| Formula | System | Theory | Remark | Result |
|---|---|---|---|---|
| clean W(110) surface | reaction AlEt3 → C6H14Al* + H* (by C-H scission; AlEt3 = triethylaluminium) at a full inhibitor layer of aniline (bound by aniline → C6H6N* + ½ H2; 2.7 per nm²), 1.48 nm² slab cell, gas phase at 10 Pa | transition-state theory on r2SCAN+rVV10 | not checked against measurements; an unconfirmed saddle; the inhibitors move aside, over an unknown barrier; with estimated vibrations | log₁₀ of the Arrhenius prefactor for the surface reaction starting from the adsorbed state, in s⁻¹, at 250 °C 13.0; log10 of the rate constant from the adsorbed state in s⁻¹ at 250 °C -2.7 |
| amorphous HfO2 with 6.7 OH per nm² | reaction O-H* + Si3H8 → O-SiH2(SiH3)* + SiH4, 1.19 nm² cell | rev-vdW-DF2//r2SCAN+rVV10 | r2SCAN+rVV10 missed its lab check on barriers; one patch of a glass that a learned potential made | activation barrier from the adsorbed state 1.14 eV; apparent barrier (transition state vs. separated reactants) 0.49 eV |
| bare Cu(111) | reaction AlH3(NMe3) → AlH3* + NMe3* (AlH3(NMe3) = trihydrido(trimethylamine)aluminium) at a full inhibitor layer of butanethiol (bound by BuSH → C4H9S* + ½ H2; 6.1 per nm²), 1.48 nm² cell, gas at 10 Pa | transition-state theory on r2SCAN+rVV10 | not checked against measurements; a higher saddle may lie on the way; an unconfirmed saddle; includes a rearrangement of the surface; other bonds change too; the inhibitors move aside, over an unknown barrier; with estimated vibrations | Arrhenius E_a of the reaction from the adsorbed state at 250 °C 2.14 eV; log₁₀ of the Arrhenius prefactor for the surface reaction starting from the adsorbed state, in s⁻¹, at 250 °C 12.3; log10 of the rate constant from the adsorbed state in s⁻¹ at 250 °C -8.3; log10 of the reverse rate constant in s⁻¹ at 250 °C -8.4; decadic logarithm of the reaction probability per incident molecule at 250 °C -23.4 |
| clean Ru(0001) surface | bis(cyclopentadienyl)cobalt adsorbed on a full inhibitor layer of acetic acid (bound by AcOH → C2H3O2* + ½ H2; 7.6 per nm²), less one molecule per cell,, lateral cell area: 1.57 nm² | transition-state theory on optB88-vdW//r2SCAN+rVV10 | not checked against measurements; with estimated vibrations | log10 k_des (k_des in s⁻¹) for desorption of the intact molecule at 150 °C 11.2; log10 k_des (k_des in s⁻¹) for desorption of the intact molecule at 250 °C 12.3; log10 k_des (k_des in s⁻¹) for desorption of the intact molecule at 350 °C 12.9 |